formula & symmetry & case & theory & remark & result \\
\hline
Bi2RuScO6 & #123 & lattice parameters set to Bi2RuFeO6 values & PBEsol+DMFT & - & max. long-lived d moment (PM state) 0.628 Bohr magnetons; instantaneous d-shell moment (maximum over sites) 1.450 Bohr magnetons; quasiparticle mass renormalisation 1.752 \\
MgIrLi2 & I4/mmm & - & DFT (r2SCAN) & doubtful & DOS within ~0.2 eV of E$_{F}$ 0.459 states/eV per atom; Fermi-surface average of v$_{F}$ 4.678 10⁵ m/s \\